At the PBEsol level, the band of the antisymmetric deformation of CH3 bonded to O (3 modes per cell) at the reacting site after the step Si-H* + Si(nPr)(OMe)3 → Si-Si(nPr)(OMe)2* + MeOH on (2×1)-reconstructed Si(100) surface with each dimer atom capped by a single H (supercell cross-section 1.2 nm²) (remark: the product may have lower forms) shows an intensity-weighted mean harmonic frequency of 1416 cm-1.